amorphous Ga2O3, O atom (bonded to 3 Ga; 3.56 Å from the defect) at interstitial H (charge +1; as a hydroxyl; nearest metals Ga at 2.4 Å, Ga at 2.5 Å, Ga at 2.6 Å, Ga at 2.6 Å and Ga at 2.7 Å); LAK on r2SCAN geometries (remark: such values missed their lab check; a learned potential made the glass); quadrupole coupling C_Q of ¹⁷O: 4.68 MHz